Crystal, Case, Theory, Remark, Result
Fe interstitial in a-InGaZnO4, "charge q = +3, average of all cells", PBEsol on r²SCAN geometries, not checked against measurements; a learned potential made the glass, barrier to migrate 10 Å from its lowest site 2.36 eV
Si2N2O on Si(001), "Si dangling bond (backed by three Si, a centre of the Pb family) with added F near the interface, 0.9 Å into the Si from interface 1", HSE, one site in one model, "net spin moment (charge state 0) 0.00 μB; length of the F atom's shortest bond, to Si (charge state 0) 1.628 Å; intrinsic atomic orbital (IAO) charge of the F atom (charge state 0) -0.53 e"
amorphous In-Zn-O with In:Zn = 2:1, "13 O atoms (those within 4 Å of the defect) at interstitial H (charge -1; as H on metal; nearest metals In at 1.8 Å, Zn at 2.2 Å, Zn at 2.5 Å, In at 2.7 Å and In at 3.0 Å)", r²SCAN, "not checked against measurements; a learned potential made the glass; usually not the lowest form at this charge; includes a lasting rearrangement of the glass; without the cell's charged background, about 0.2 eV higher per unit of positive charge", mean initial-state O 1s binding-energy shift (relative to the same atoms without the defect) 0.01 eV
Sb interstitial in a-Cu50Ta50, "geometry-optimized from the largest cavities, site average", r²SCAN, a learned potential made the glass, Bader charge of Sb (at the easiest hop's saddle) -0.41 e; Bader volume of Sb (at the easiest hop's saddle) 20.0 Å³; magnetic moment of Sb (at the easiest hop's saddle) 0 μB; distance from Sb to its nearest atom (at the easiest hop's saddle) 2.44 Å
gaseous AlCl2(OCH2CF3), "name: dichloro(2,2,2-trifluoroethoxo)aluminium", G0W0@ωB97X-D3(BJ)//ωB97X-D3(BJ), not checked against measurements, "binding energy of occupied level 14 (counted from the highest, with levels of like energy grouped) 18.5 eV; binding energy of occupied level 15 (counted from the highest, with levels of like energy grouped) 20.4 eV; binding energy of occupied level 16 (counted from the highest, with levels of like energy grouped) 21.6 eV; binding energy of occupied level 17 (counted from the highest, with levels of like energy grouped) 23.4 eV; binding energy of occupied level 18 (counted from the highest, with levels of like energy grouped) 24.9 eV; binding energy of occupied level 19 (counted from the highest, with levels of like energy grouped) 25.3 eV"
a Ge vacancy near the interface of HfO2 on Ge(001), "7.5 Å into the Ge from interface 1, the upper (001) face of Ge against HfO2, at a site bonded to 4 Ge", HISS, one site in one model; one charge is only metastable; not converged with the cell's size; an unsure charge correction; the same calculation in HSE06 missed its lab check, transition level above valence band of Ge (-3/-4) 1.26 eV
"a single Al adatom at an A step (with a square microfacet), with Cu in every second site of its edge, of Al(111)", -, transition-state theory on PBEsol with r²SCAN+rVV10's prefactor, the same calculation in r2SCAN+rVV10 missed its lab check on barriers; the added element's arrangement is assumed, rate per path of hopping on the terrace (25 °C) 1.3e+11 s⁻¹
"Ca and Sn co-doped wurtzite AlN (16.7% and 16.7% of cation sites, respectively)", "fully relaxed, one Al32Ca8Sn8N48 SQS, uniform switching through the layered hexagonal (P6_3/mmc) structure", GGA-PBEsol, the same calculation in r2SCAN+rVV10 missed its lab check; real films switch at far lower fields, intrinsic coercive field from the path's steepest slope (forward) 25.6 MV/cm; intrinsic coercive field from the path's steepest slope (backward) 23.7 MV/cm